Computed values

## orthorhombic gadolinium scandate (110) on top of orthorhombic AlInN2 (010) [wurtzite (10-10)]
r2SCAN+rVV10 results
W_sep: 1.62 J m-2
minimum atom–atom distance between film and substrate: 2.18 angstrom
interface dipole: -2.08 eV